[r²SCAN] dolerophanite (copper oxysulfate): electron effective mass = 13.00 electron masses